{"compound": "SiO2 on Si0.5Ge0.5(001) strained to Si", "system": "O atom (bonded to 1 H at 1.05 Å and 2 Si at 1.72 to 1.73 Å; bonded to the added H; 4.2 Å into the amorphous SiO2 from the interface) at interstitial H (charge +1; 4.8 Å into the amorphous SiO2 from the interface) in a stack", "method": "HSE06 ΔSCF", "remark": "atoms' shifts narrowly missed their lab check; one small model of the interface; the alloy is an ordered stand-in", "core-level O 1s binding-energy shift (relative to the mean line inside the amorphous SiO2 without the defect) [eV]": 2.91}
{"compound": "a-InGaZnO4 (cooling rate 270 K/ps)", "system": "O atom (of a hydroxyl; neighbours Ga at 2.05 Å (which has 5 O), Ga at 2.10 Å (5 O), Zn at 2.18 Å (4 O); H at 0.966 Å; 0.97 Å from the defect) at interstitial H (charge -1; as a hydroxyl; nearest metals Ga at 2.5 Å, Ga at 2.6 Å, Zn at 2.6 Å, Ga at 2.8 Å and Zn at 2.9 Å)", "method": "LAK ΔSCF on r²SCAN geometries", "remark": "a learned potential made the glass; it may ionize in a larger cell; metals trap two of the electrons, and in HSE06 such forms are almost never as stable as charge +1; without the cell's charged background, about 0.2 eV higher per unit of positive charge", "core-level O 1s binding-energy shift (relative to its element's mean in the defect-free film) [eV]": 1.98}
{"compound": "monoclinic ZrO2", "system": "Ge_Zr-O_i complex, charge +2, on the O site with 3 Zr at 2.05 to 2.16 Å, atom: O with 1 O at 1.49 Å and 3 Zr at 2.31 to 2.74 Å, part of the defect", "method": "PBEsol ΔSCF on r²SCAN geometries", "remark": "such values missed their lab check", "core-level O 1s binding-energy shift (relative to the mean over O's sites in the perfect crystal) [eV]": 2.23}
{"compound": "monoclinic HfO2(001) on amorphous SiO2", "system": "O atom (bonded to 3 Hf at 2.06 to 2.16 Å; 3.5 Å from the defect's centre; 3.1 Å into the monoclinic HfO2 from the interface) at an O vacancy with added 2 H (charge +2; 0.9 Å into the monoclinic HfO2 from the interface) in a stack", "method": "HSE06 ΔSCF", "remark": "atoms' shifts narrowly missed their lab check; one small model of the interface", "core-level O 1s binding-energy shift (relative to the mean line inside the monoclinic HfO2 without the defect) [eV]": 0.70}
{"compound": "amorphous phase of In-Ga-Zn-O with 2:1:1 cation stoichiometry", "system": "O atom (neighbours Ga at 1.92 Å (which has 5 O), In at 2.08 Å (6 O), In at 2.11 Å (6 O)), no defects, quench #4", "method": "LAK ΔSCF on r²SCAN geometries", "remark": "not checked against measurements; a learned potential made the glass", "core-level O 1s binding-energy shift (relative to its element's mean in the defect-free film) [eV]": -0.58}
{"compound": "adsorbate-free Cu (111) facet", "system": "O atom (bonded to Ru, and to 3 Cu of the surface; one of 3 alike) of intact adsorbed RuO4, surface coverage 1.14 nm⁻²", "method": "r²SCAN ΔSCF on r²SCAN+rVV10 geometries", "remark": "not checked against measurements", "core-level O 1s binding-energy shift (relative to O bonded to Ru in gaseous RuO4, after adding the adsorbate-free surface's work function) [eV]": -4.82, "initial-state part of the O 1s shift (relative to O bonded to Ru in gaseous RuO4, after adding the adsorbate-free surface's work function) [eV]": -1.68, "final-state (screening) part of the O 1s shift (relative to O bonded to Ru in gaseous RuO4, after adding the adsorbate-free surface's work function) [eV]": -3.14}
{"compound": "amorphous SiO2 MIM capacitor with Pt(111) electrodes", "system": "O atom (bonded to 2 Si at 1.62 to 1.64 Å with an angle of 132°; 3.7 Å into the amorphous SiO2 from the electrode's outer plane) in a stack", "method": "LAK ΔSCF on r²SCAN geometries", "remark": "atoms' shifts narrowly missed their lab check; one small model of the interface; the stack has a lower, rebuilt form; the shift's zero is unsure by a few tenths of an eV", "core-level O 1s binding-energy shift (relative to the mean line 3 to 5.5 Å from the metal in the amorphous SiO2) [eV]": -0.39}
{"compound": "amorphous HfO2 on amorphous Al2O3", "system": "O atom (bonded to 4 Al at 1.81 to 2.11 Å; 3.9 Å into the amorphous Al2O3 from the interface) in a stack", "method": "HSE06 ΔSCF", "remark": "atoms' shifts narrowly missed their lab check; one small model of the interface; the band offset between the layers probably has the wrong sign", "core-level O 1s binding-energy shift (relative to the mean line inside the amorphous HfO2) [eV]": 1.39}
{"compound": "Ga2O3 with an amorphous structure", "system": "O atom (of a hydroxyl; neighbours Ga at 1.94 Å (which has 5 O), Ga at 1.97 Å (5 O); H at 0.968 Å; 0.97 Å from the defect) at interstitial H (charge +1; as a hydroxyl; nearest metals Ga at 2.4 Å, Ga at 2.5 Å, Ga at 3.0 Å, Ga at 3.3 Å and Ga at 3.4 Å)", "method": "r²SCAN ΔSCF", "remark": "a learned potential made the glass; without the cell's charged background, about 0.2 eV higher per unit of positive charge", "core-level O 1s binding-energy shift (relative to its element's mean in the defect-free film) [eV]": 1.75}
{"compound": "amorphous oxide of Ga and Zn in the atomic ratio 1:5", "system": "O atom (neighbours Zn at 1.91 Å (which has 4 O), Ga at 1.94 Å (4 O), Zn at 1.95 Å (4 O), Zn at 2.00 Å (3 O); 2.83 Å from the defect) at an O vacancy holding one H (charge +1; as H on metal; the missing O was bonded to 4 Zn; nearest metals Zn at 1.8 Å, Zn at 1.9 Å, Zn at 1.9 Å, Zn at 2.7 Å and Ga at 3.8 Å)", "method": "LAK ΔSCF on r²SCAN geometries", "remark": "not checked against measurements; a learned potential made the glass; without the cell's charged background, about 0.2 eV higher per unit of positive charge", "core-level O 1s binding-energy shift (relative to its element's mean in the defect-free film) [eV]": 0.83}
{"compound": "amorphous oxide of In and Ga in the atomic ratio 1:1", "system": "O atom (neighbours Ga at 1.81 Å (which has 4 O), In at 2.08 Å (5 O), In at 2.20 Å (6 O); 2.58 Å from the defect) at interstitial H (charge -1; as H on metal; nearest metals In at 1.8 Å, Ga at 2.7 Å, In at 2.8 Å, Ga at 2.9 Å and Ga at 3.1 Å)", "method": "r²SCAN ΔSCF", "remark": "not checked against measurements; a learned potential made the glass; usually not the lowest form at this charge; without the cell's charged background, about 0.2 eV higher per unit of positive charge", "core-level O 1s binding-energy shift (relative to its element's mean in the defect-free film) [eV]": -0.45}
{"compound": "hydroxylated monoclinic HfO2(-111), with 2.3 terminal OH and 2.3 bridging OH per nm²", "system": "O atom (bonded to H and C, and to Hf of the surface; donating an H bond to O) of intact adsorbed iPrOH, coverage 0.76 per nm²", "method": "r²SCAN ΔSCF on r²SCAN+rVV10 geometries", "remark": "not checked against measurements", "core-level O 1s binding-energy shift (relative to O bonded to H and C in gaseous iPrOH) [eV]": -0.87, "initial-state part of the O 1s shift (relative to O bonded to H and C in gaseous iPrOH) [eV]": 1.02, "final-state (screening) part of the O 1s shift (relative to O bonded to H and C in gaseous iPrOH) [eV]": -1.89}
{"compound": "clean AlN(10-10) surface", "system": "O atom (bonded to Mo) of intact adsorbed MoO2Cl2, surface coverage 1.08 nm⁻²", "method": "PBEsol ΔSCF on r²SCAN+rVV10 geometries", "remark": "not checked against measurements; partly dissociated, with a bond stretched by over 18%; at best metastable, as a reacted form is lower; less sure, as electrons probably drifted into a level that the hole pulls down", "core-level O 1s binding-energy shift (relative to O bonded to Mo in gaseous MoO2Cl2) [eV]": -2.17}
{"compound": "p(2×2) asymmetric-dimer reconstruction of clean Ge(100)", "system": "O atom (bonded to H and C, and to Ge of the surface) of intact adsorbed MeOH, surface coverage 0.78 nm⁻²", "method": "PBEsol ΔSCF on r²SCAN+rVV10 geometries", "remark": "not checked against measurements; less sure, as electrons probably drifted into a level that the hole pulls down", "core-level O 1s binding-energy shift (relative to O bonded to H and C in gaseous MeOH) [eV]": -0.30}
{"compound": "amorphous SiO2 with 4.1 Si-CH3 per nm²", "system": "O atom (in O4Ru; bonded to Ru; one of 2 alike) of reacted RuO4 (turned into CH3O4Ru (with CH3 from the slab, on Si)), coverage 0.69 per nm²", "method": "HSE06 ΔSCF on r²SCAN+rVV10 geometries", "remark": "not checked against measurements; one small patch, and a learned potential made the glass; other products may be lower; less sure, as electrons probably drifted into a level that the hole pulls down", "core-level O 1s binding-energy shift (relative to O bonded to Ru in gaseous RuO4) [eV]": -2.24}
{"compound": "amorphous In-Ga-Zn oxide (In:Ga:Zn = 4:1:1)", "system": "O atom (neighbours Ga at 1.86 Å (which has 4 O), Ga at 1.99 Å (4 O), In at 2.05 Å (4 O); 2.4 Å from the defect) at an O vacancy holding two H (charge 0; as two H on metals; the missing O was bonded to 3 In and 1 Ga; nearest metals In at 2.2 Å, In at 2.2 Å, In at 2.2 Å, Ga at 2.3 Å and In at 3.1 Å)", "method": "r²SCAN ΔSCF", "remark": "not checked against measurements; a learned potential made the glass", "core-level O 1s binding-energy shift (relative to its element's mean in the defect-free film) [eV]": 0.21}
{"compound": "amorphous SiO2 on amorphous InGaZnO4", "system": "O atom (bonded to 3 Si at 1.76 to 1.81 Å; 4.7 Å from the defect's centre; 5.7 Å into the amorphous SiO2 from the interface) at an O vacancy (charge +2; 3.0 Å into the amorphous SiO2 from the interface) in a stack", "method": "PBEsol ΔSCF on HSE06 geometries", "remark": "atoms' shifts narrowly missed their lab check; one small model of the interface; includes a wider rearrangement of the stack; atoms move off their sites; includes this model's interface dipole; not converged with the cell's size", "core-level O 1s binding-energy shift (relative to the mean line inside the amorphous InGaZnO4 without the defect) [eV]": 4.34, "initial-state part of the O 1s shift (relative to the mean line inside the amorphous InGaZnO4 without the defect) [eV]": 2.89}
{"compound": "Si", "system": "S_Si-O_i complex, charge +2, atom: O with 2 Si at 1.60 to 1.64 Å, part of the defect", "method": "HSE06 ΔSCF on r²SCAN geometries", "remark": "such values missed their lab check; one k-point can split like atoms by about 0.3 eV", "core-level O 1s binding-energy shift (relative to interstitial O at charge 0) [eV]": 1.04}
{"compound": "a-ZrO2-coated a-Al2O3", "system": "O atom (bonded to 1 Al at 1.82 Å and 2 Zr at 2.05 to 2.18 Å; 1.7 Å from the defect's centre; 1.3 Å into the amorphous ZrO2 from the interface) at an O vacancy (charge +1; spin moment 1 μB; 1.7 Å into the amorphous ZrO2 from the interface) in a stack", "method": "HSE06 ΔSCF", "remark": "atoms' shifts narrowly missed their lab check; one small model of the interface; the mean of any spin-split line; includes a wider rearrangement of the stack; the carrier is trapped on other atoms nearby", "core-level O 1s binding-energy shift (relative to the mean line inside the amorphous ZrO2 without the defect) [eV]": 0.33}
{"compound": "amorphous In-Ga-Zn oxide (In:Ga:Zn = 1:3:2)", "system": "O atom (neighbours Ga at 1.92 Å (which has 4 O), Ga at 1.94 Å (4 O), Zn at 2.00 Å (4 O), In at 2.27 Å (5 O); 2.62 Å from the defect) at an O vacancy holding one H (charge +1; as H on metal; the missing O was bonded to 2 In, 1 Ga and 1 Zn; nearest metals Ga at 1.7 Å, In at 2.1 Å, In at 2.6 Å, Zn at 2.6 Å and Ga at 3.7 Å)", "method": "HSE06 ΔSCF on r²SCAN geometries", "remark": "not checked against measurements; a learned potential made the glass; without the cell's charged background, about 0.2 eV higher per unit of positive charge", "core-level O 1s binding-energy shift (relative to its element's mean in the defect-free film) [eV]": 1.04}
{"compound": "amorphous phase of In-Ga-Zn-O with 2:2:1 cation stoichiometry", "system": "O atom (neighbours Zn at 1.89 Å (which has 4 O), In at 2.05 Å (6 O), In at 2.12 Å (6 O)), no defects, quench #3", "method": "r²SCAN ΔSCF", "remark": "not checked against measurements; a learned potential made the glass", "core-level O 1s binding-energy shift (relative to its element's mean in the defect-free film) [eV]": -0.83}
{"compound": "amorphous phase of In-Ga-Zn-O with 1:1:4 cation stoichiometry", "system": "O atom (neighbours Zn at 1.98 Å (which has 4 O), Zn at 1.99 Å (4 O), In at 2.19 Å (5 O), In at 2.40 Å (6 O); 2.53 Å from the defect) at interstitial H (charge -1; as H on metal; nearest metals In at 1.8 Å, In at 2.0 Å, Zn at 3.0 Å, Zn at 3.0 Å and Zn at 3.2 Å)", "method": "HSE06 ΔSCF on r²SCAN geometries", "remark": "not checked against measurements; a learned potential made the glass; usually not the lowest form at this charge; includes a lasting rearrangement of the glass; without the cell's charged background, about 0.2 eV higher per unit of positive charge", "core-level O 1s binding-energy shift (relative to its element's mean in the defect-free film) [eV]": -0.75}
{"compound": "amorphous SiO2 sandwiched between W(110) electrodes with 1.8 additional O atoms/nm²", "system": "O atom (bonded to 1 Si at 1.67 Å and 1 W at 1.91 Å with an angle of 103°; 2.1 Å into the amorphous SiO2 from the electrode's outer plane) in a stack", "method": "PBEsol ΔSCF on r²SCAN geometries", "remark": "atoms' shifts narrowly missed their lab check; one small model of the interface; the stack has a lower, rebuilt form; the shift's zero is unsure by a few tenths of an eV", "core-level O 1s binding-energy shift (relative to the mean line 3 to 5.5 Å from the metal in the amorphous SiO2) [eV]": -2.36, "initial-state part of the O 1s shift (relative to the mean line 3 to 5.5 Å from the metal in the amorphous SiO2) [eV]": -0.39, "final-state (screening) part of the O 1s shift (relative to the mean line 3 to 5.5 Å from the metal in the amorphous SiO2) [eV]": -1.97}
{"compound": "amorphous oxide of Ga and Zn in the atomic ratio 5:1", "system": "O atom (of a hydroxyl; neighbours Ga at 1.85 Å (which has 4 O), Zn at 2.01 Å (5 O); H at 0.966 Å; 0.97 Å from the defect) at interstitial H (charge +1; as a hydroxyl; nearest metals Ga at 2.5 Å, Zn at 2.6 Å, Ga at 2.8 Å, Ga at 3.4 Å and Zn at 3.5 Å)", "method": "r²SCAN ΔSCF", "remark": "a learned potential made the glass; includes a lasting rearrangement of the glass; without the cell's charged background, about 0.2 eV higher per unit of positive charge", "core-level O 1s binding-energy shift (relative to its element's mean in the defect-free film) [eV]": 1.29}
{"compound": "amorphous phase of In-Ga-Zn-O with 2:1:2 cation stoichiometry", "system": "O atom (neighbours Zn at 1.99 Å (which has 4 O), In at 2.05 Å (4 O), In at 2.12 Å (5 O), Zn at 2.12 Å (4 O); 3.0 Å from the defect) at an O vacancy (charge 0; the missing O was bonded to 1 In, 1 Ga and 1 Zn; nearest metals Ga at 1.6 Å, Zn at 1.6 Å, In at 2.0 Å, In at 3.5 Å and Ga at 3.6 Å)", "method": "r²SCAN ΔSCF", "remark": "not checked against measurements; a learned potential made the glass", "core-level O 1s binding-energy shift (relative to its element's mean in the defect-free film) [eV]": -0.28}
{"compound": "amorphous phase of In-Ga-Zn-O with 3:1:1 cation stoichiometry", "system": "O atom (neighbours In at 2.04 Å (which has 5 O), In at 2.11 Å (5 O), In at 2.15 Å (6 O); 2.53 Å from the defect) at an O vacancy holding two H (charge 0; as two H on metals; the missing O was bonded to 3 In and 1 Ga; nearest metals Ga at 1.8 Å, In at 2.3 Å, In at 2.7 Å, In at 2.7 Å and In at 3.4 Å)", "method": "LAK ΔSCF on r²SCAN geometries", "remark": "not checked against measurements; a learned potential made the glass", "core-level O 1s binding-energy shift (relative to its element's mean in the defect-free film) [eV]": -0.51}
{"compound": "m-HfO2(010) with TiN(001) top and bottom electrodes and 7.5 additional O atoms per nm²", "system": "O atom (bonded to 1 Ti at 1.96 Å and 2 Hf at 2.14 to 2.17 Å; 2.8 Å from the defect's centre; 1.9 Å into the monoclinic HfO2(010) from the electrode's outer plane) at an N vacancy (in the electrode's outer plane) in a stack", "method": "LAK ΔSCF on r²SCAN geometries", "remark": "atoms' shifts narrowly missed their lab check; one small model of the interface; includes a wider rearrangement of the stack; atoms move off their sites; the shift's zero is unsure by a few tenths of an eV", "core-level O 1s binding-energy shift (relative to the mean line 3 to 5.5 Å from the metal in the monoclinic HfO2(010) without the defect) [eV]": 0.02}
{"compound": "amorphous ZrO2 between TiN(001) electrodes", "system": "O atom (bonded to 3 Zr at 2.06 to 2.11 Å; 4.2 Å into the amorphous ZrO2 from the electrode's outer plane) in a stack", "method": "r²SCAN ΔSCF", "remark": "atoms' shifts narrowly missed their lab check; one small model of the interface; the stack has a lower, rebuilt form; the shift's zero is unsure by a few tenths of an eV", "core-level O 1s binding-energy shift (relative to the mean line 3 to 5.5 Å from the metal in the amorphous ZrO2) [eV]": 0.33}
{"compound": "a-HfO2-coated a-InGa3Zn2O8", "system": "O atom (bonded to 1 Ga at 1.75 Å, 1 Zn at 2.00 Å and 1 In at 2.08 Å; 3.0 Å from the defect's centre; 1.8 Å into the amorphous InGa3Zn2O8 from the interface) at an O vacancy with added F (charge +1; 0.8 Å into the amorphous InGa3Zn2O8 from the interface) in a stack", "method": "PBEsol ΔSCF on HSE06 geometries", "remark": "atoms' shifts narrowly missed their lab check; one small model of the interface; includes a wider rearrangement of the stack", "core-level O 1s binding-energy shift (relative to the mean line inside the amorphous InGa3Zn2O8 without the defect) [eV]": -0.08, "initial-state part of the O 1s shift (relative to the mean line inside the amorphous InGa3Zn2O8 without the defect) [eV]": -0.20, "final-state (screening) part of the O 1s shift (relative to the mean line inside the amorphous InGa3Zn2O8 without the defect) [eV]": 0.12}
{"compound": "amorphous In-Ga oxide (In:Ga = 2:1)", "system": "O atom (neighbours Ga at 1.89 Å (which has 4 O), Ga at 1.93 Å (4 O), In at 2.17 Å (5 O), In at 2.56 Å (5 O); 1.69 Å from the defect) at an O vacancy (charge +2; the missing O was bonded to 3 In and 1 Ga; nearest metals In at 2.1 Å, Ga at 2.1 Å, In at 2.4 Å, In at 2.7 Å and Ga at 3.1 Å)", "method": "LAK ΔSCF on r²SCAN geometries", "remark": "not checked against measurements; a learned potential made the glass; without the cell's charged background, about 0.2 eV higher per unit of positive charge", "core-level O 1s binding-energy shift (relative to its element's mean in the defect-free film) [eV]": 1.30}
{"compound": "HfO2/SiO2 gate stack on Si(001)", "system": "added O atom (bonded to 1 H at 0.96 Å and 1 Si at 1.64 Å with an angle of 121°; 0.3 Å into the amorphous SiO2 from the Si/SiO2 interface at the channel's upper face) at a Si dangling bond (backed by two Si and one O) with added OH (charge 0; 0.2 Å into the amorphous SiO2 from the Si/SiO2 interface at the channel's upper face) in a stack", "method": "PBEsol ΔSCF on HSE06 geometries", "remark": "atoms' shifts narrowly missed their lab check; one small model of the interface", "core-level O 1s binding-energy shift (relative to the mean line inside the amorphous SiO2 on the channel's upper face without the defect) [eV]": -0.62, "initial-state part of the O 1s shift (relative to the mean line inside the amorphous SiO2 on the channel's upper face without the defect) [eV]": -0.21, "final-state (screening) part of the O 1s shift (relative to the mean line inside the amorphous SiO2 on the channel's upper face without the defect) [eV]": -0.41}
{"compound": "bare W(110)", "system": "O atom (bonded to C; one of 3 alike) of intact adsorbed Mo(CO)6, coverage 0.88 per nm²", "method": "r²SCAN ΔSCF on r²SCAN+rVV10 geometries", "remark": "not checked against measurements; at best metastable, as a reacted form is lower; a charge-transfer final state, so the main line may lie higher", "core-level O 1s binding-energy shift (relative to O bonded to C in gaseous hexacarbonylmolybdenum, after adding the adsorbate-free surface's work function) [eV]": -2.05, "final-state (screening) part of the O 1s shift (relative to O bonded to C in gaseous hexacarbonylmolybdenum, after adding the adsorbate-free surface's work function) [eV]": -2.36}